- ordered In1.75Ga0.25Sn (C2/m, no. 12): DFT-r2SCAN unscreened plasma energy of free electrons 6.22 eV, least unscreened plasma energy over polarisations 5.57 eV, lowest plasmon 11.93 eV, plasmonic quality −ε1/ε2 at 633 nm 1.4, sunlight absorbed by an opaque piece 16 %, daylight through a 10 nm film 15 %
- Sc3Se4 (C2/m, no. 12): DFT-r2SCAN unscreened plasma energy of free electrons 3.07 eV, least unscreened plasma energy over polarisations 2.64 eV, lowest plasmon 1.27 eV, width of clear window above plasmon 0.90 eV, sunlight absorbed by an opaque piece 70 %, daylight through a 10 nm film 73 %
- WCoP8 (P-31c, no. 163): DFT-r2SCAN unscreened plasma energy of free electrons 2.64 eV, least unscreened plasma energy over polarisations 2.25 eV, sunlight absorbed by an opaque piece 53 %, daylight through a 10 nm film 21 %, width of hyperbolic range 0.00 eV, mean interband ε2 from 800 to 2500 nm 13
- Zr2ZnP (Amm2, no. 38): DFT-r2SCAN unscreened plasma energy of free electrons 3.71 eV, least unscreened plasma energy over polarisations 3.09 eV, lowest plasmon 17.71 eV, sunlight absorbed by an opaque piece 50 %, daylight through a 10 nm film 32 %, width of hyperbolic range 0.00 eV
- La4Ni3Sn (Pmm2, no. 25): DFT-r2SCAN unscreened plasma energy of free electrons 2.11 eV, least unscreened plasma energy over polarisations 1.68 eV, lowest plasmon 11.64 eV, sunlight absorbed by an opaque piece 45 %, daylight through a 10 nm film 24 %, width of hyperbolic range 0.00 eV
- La2Ir (Pnma, no. 62): DFT-r2SCAN unscreened plasma energy of free electrons 2.22 eV, least unscreened plasma energy over polarisations 2.15 eV, lowest plasmon 10.98 eV, plasmonic quality −ε1/ε2 at 633 nm 0.39, sunlight absorbed by an opaque piece 47 %, daylight through a 10 nm film 47 %
- Cr4Al3 (I4/mmm, no. 139): DFT-r2SCAN unscreened plasma energy of free electrons 2.27 eV, least unscreened plasma energy over polarisations 1.65 eV, lowest plasmon 18.43 eV, sunlight absorbed by an opaque piece 47 %, daylight through a 10 nm film 17 %, width of hyperbolic range 0.00 eV
- Sc2Zn16Sn (R3m, no. 160): DFT-r2SCAN unscreened plasma energy of free electrons 4.24 eV, least unscreened plasma energy over polarisations 3.95 eV, lowest plasmon 12.87 eV, sunlight absorbed by an opaque piece 35 %, daylight through a 10 nm film 11 %, width of hyperbolic range 0.00 eV
- Pd8CuP2 (C2/m): DFT-r2SCAN unscreened plasma energy of free electrons 4.12 eV, least unscreened plasma energy over polarisations 3.80 eV, lowest plasmon 15.73 eV, plasmonic quality −ε1/ε2 at 633 nm 0.25, sunlight absorbed by an opaque piece 38 %, daylight through a 10 nm film 26 %
- Gd2B5 (P21/c): DFT-r2SCAN unscreened plasma energy of free electrons 1.51 eV, least unscreened plasma energy over polarisations 1.32 eV, lowest plasmon 17.41 eV, sunlight absorbed by an opaque piece 53 %, daylight through a 10 nm film 33 %, width of hyperbolic range 0.00 eV
- YIrAsO (P4/nmm): DFT-r2SCAN unscreened plasma energy of free electrons 3.57 eV, least unscreened plasma energy over polarisations 0.76 eV, lowest plasmon 16.15 eV, interband onset 0.65 eV, sunlight absorbed by an opaque piece 63 %, daylight through a 10 nm film 44 %
- SrRuRh2Ga4 (R-3m, no. 166): DFT-r2SCAN unscreened plasma energy of free electrons 3.58 eV, least unscreened plasma energy over polarisations 1.11 eV, lowest plasmon 14.92 eV, sunlight absorbed by an opaque piece 48 %, daylight through a 10 nm film 27 %, width of hyperbolic range 0.12 eV
- Ba2PtAu3Sb4 (P-4m2): r²SCAN+rVV10 unscreened plasma energy of free electrons 3.97 eV, least unscreened plasma energy over polarisations 2.45 eV, lowest plasmon 11.51 eV, sunlight absorbed by an opaque piece 43 %, daylight through a 10 nm film 31 %, width of hyperbolic range 0.00 eV
- Ca2PdPt (Fm-3m, no. 225): DFT-r2SCAN unscreened plasma energy of free electrons 3.54 eV, lowest plasmon 10.27 eV, plasmonic quality −ε1/ε2 at 633 nm 1.1, sunlight absorbed by an opaque piece 31 %, daylight through a 10 nm film 38 %, mean interband ε2 from 800 to 2500 nm 51
- Bi2Te (I41/amd, no. 141): r²SCAN+rVV10 unscreened plasma energy of free electrons 4.21 eV, least unscreened plasma energy over polarisations 3.97 eV, lowest plasmon 14.65 eV, plasmonic quality −ε1/ε2 at 633 nm 0.36, sunlight absorbed by an opaque piece 34 %, daylight through a 10 nm film 22 %
- Pd3AgB (Pm-3m, no. 221): DFT-r2SCAN unscreened plasma energy of free electrons 2.94 eV, lowest plasmon 23.00 eV, plasmonic quality −ε1/ε2 at 633 nm 0.27, sunlight absorbed by an opaque piece 38 %, daylight through a 10 nm film 21 %, mean interband ε2 from 800 to 2500 nm 41